Computed values

| formula | functional | remark | band offset VBM(film) − VBM(substrate) [eV] | band offset CBM(film) − CBM(substrate) [eV] |
|---|---|---|---|---|
| MgO(100)/HfPdSn(100) heterointerface | r2SCAN+rVV10 with HSE06 band edges | - | -2.89 | 3.22 |
| LiBr(100)/Na3AgO2(001) heterointerface | r2SCAN+rVV10 with HSE06 band edges | - | -1.77 | 2.07 |
| Ba2PCl(10-14)/SnO2(100) heterointerface | r2SCAN+rVV10 with HSE06 band edges | - | 2.67 | 1.64 |
| Fm-3m PbS(100) on P-3m1 La2O2S(0001), fit 2 | r2SCAN+rVV10 with HSE06 band edges | - | 1.55 | -2.08 |
| As2Te3(001)/cubic ZrO2(111) heterointerface | r2SCAN+rVV10 with HSE06 band edges | - | 3.14 | -1.19 |
| InP(100)/orthorhombic SrZrO3(010) heterointerface, lattice match 2 | r2SCAN+rVV10 with HSE06 band edges | - | 2.05 | -1.87 |
| rhombohedral GeTe(11-20)/BaBiO3(111) heterointerface | r2SCAN+rVV10 with HSE06 band edges | - | 0.550 | 0.667 |
| RbLaSe2(10-14)/RbNdSe2(10-14) heterointerface | r2SCAN+rVV10 with HSE06 band edges | 4f levels left out | -0.193 | 0.169 |
| MgAl2C2(0001)/SiS2(010) heterointerface | r2SCAN+rVV10 with HSE06 band edges | - | 3.33 | 1.98 |
| tetragonal ZrO2(100)/TiO2(112) [I4_1/amd] heterointerface | r2SCAN+rVV10 with HSE06 band edges | - | 0.441 | 2.54 |
| ZnSe(110)/KDyS2(10-14) heterointerface | r2SCAN+rVV10 with HSE06 band edges | 4f levels left out | 0.521 | -0.299 |
| P21/m Bi2In4S9(100) on P4mm BaTiO3(100) | r2SCAN+rVV10 with HSE06 band edges | - | 1.58 | 0.603 |